First-principles data

Task: estimate the HSE06 result for VMoCr2N4 in #156 (ordered, space group P3m1, 4% unlike pairs) (remark: doubtful: it includes the strain energy of another functional's geometry).
Answer: configurational energy relative to the ordered P-6m2 structure containing 18% unlike pairs 33.48 meV per atom